## Y3RhAl3Ge2 in P-62m
MS2 results
calculated band gap: 0.00 eV

## ordered Cd₀.₁₂₅Zn₀.₈₇₅Te in P3m1
r2SCAN+D3(BJ) results
calculated band gap: 1.58 eV

## MgCdSTe in Pmm2, -4.5% biaxial strain in the (001) plane
revPBE0 results
calculated band gap: 2.35 eV

## antiperovskite La3InO in Pm-3m
HSE06 hybrid DFT results
calculated band gap: 0.00 eV
experiment: band gap = 0 eV (perovskite, a metal, no gap)

## ZnGa4P4S in R3m
HSE06 hybrid DFT results
calculated band gap: 2.28 eV

## C₂NbTaTi₂ in P3m1, on the lattice of TaNbMo2C2
r2SCAN-L results
calculated band gap: 0.00 eV

## B₂FeRe in Amm2, on the lattice of MnFeB2
SCAN results
calculated band gap: 0.00 eV

## ordered In₀.₇₅Ga₀.₂₅Sb in Pmm2
mTASK results
calculated band gap: 0.26 eV